cubic Pd$_3$SrB in Pm$\bar{3}$m, No. 221 by r²SCAN -> plasma frequency 3.87 eV, RMS Fermi velocity 3.53 ×10⁵ m/s, resistivity–mean free path product (ρλ) 12.8 ×10⁻¹⁶ Ω m²
hexagonal PtMnGe in P$\bar{6}$m2, No. 187 by r²SCAN -> plasma frequency 5.53 eV, RMS Fermi velocity 7.30 ×10⁵ m/s, resistivity–mean free path product (ρλ) 12.9 ×10⁻¹⁶ Ω m², lowest Drude plasma frequency 5.52 eV, maximum plasma frequency 5.54 eV, ρλ product along the best axis 12.0 ×10⁻¹⁶ Ω m²
tetragonal Al$_5$RhY in P4/mmm, No. 123 by r²SCAN -> plasma frequency 4.93 eV, RMS Fermi velocity 7.98 ×10⁵ m/s, resistivity–mean free path product (ρλ) 16.9 ×10⁻¹⁶ Ω m², lowest Drude plasma frequency 3.77 eV, maximum plasma frequency 5.41 eV, ρλ product along the best axis 14.2 ×10⁻¹⁶ Ω m²
tetragonal SnAl$_2$Ni$_9$ in P4/mmm, No. 123 by r²SCAN -> plasma frequency 3.17 eV, RMS Fermi velocity 2.73 ×10⁵ m/s, resistivity–mean free path product (ρλ) 17.0 ×10⁻¹⁶ Ω m², lowest Drude plasma frequency 2.84 eV, maximum plasma frequency 3.32 eV, ρλ product along the best axis 15.8 ×10⁻¹⁶ Ω m²
Pt7InGe2Bi2 in I4/mmm by r²SCAN -> plasma frequency 4.60 eV, RMS Fermi velocity 5.53 ×10⁵ m/s, resistivity–mean free path product (ρλ) 15.0 ×10⁻¹⁶ Ω m², lowest Drude plasma frequency 3.11 eV, maximum plasma frequency 5.18 eV, ρλ product along the best axis 12.2 ×10⁻¹⁶ Ω m²
orthorhombic Cu$_2$Ca$_2$As$_3$ in Cmcm, No. 63 by r²SCAN -> plasma frequency 2.67 eV, RMS Fermi velocity 4.08 ×10⁵ m/s, resistivity–mean free path product (ρλ) 30.0 ×10⁻¹⁶ Ω m², lowest Drude plasma frequency 1.57 eV, maximum plasma frequency 3.83 eV, ρλ product along the best axis 15.7 ×10⁻¹⁶ Ω m²
monoclinic CoSc$_4$Te in P2$_1$/m, No. 11 by r²SCAN -> plasma frequency 1.23 eV, RMS Fermi velocity 1.55 ×10⁵ m/s, resistivity–mean free path product (ρλ) 53.0 ×10⁻¹⁶ Ω m², lowest Drude plasma frequency 1.13 eV, maximum plasma frequency 1.32 eV, ρλ product along the best axis 45.9 ×10⁻¹⁶ Ω m²
Sr2RhTiO6 in C2/m by r²SCAN -> plasma frequency 2.18 eV, RMS Fermi velocity 2.77 ×10⁵ m/s, resistivity–mean free path product (ρλ) 29.2 ×10⁻¹⁶ Ω m², lowest Drude plasma frequency 2.17 eV, maximum plasma frequency 2.20 eV, ρλ product along the best axis 29.1 ×10⁻¹⁶ Ω m²